{"compound": "PtCoO2 delafossite", "method": "DFT-PBE", "remark": "doubtful", "electronic DOS in a window of about ±0.2 eV centered on the Fermi energy [states/eV per atom]": 0.207, "average Fermi velocity [10⁵ m/s]": 5.371}
{"compound": "Ag1 Mg2", "system": "(001) slab, t ≈ 10 Å, outermost Mg atoms replaced with Cd", "method": "optB88-vdW", "remark": "doubtful", "electronic DOS in a window of about ±0.2 eV centered on the Fermi energy [states/eV per atom]": 0.397}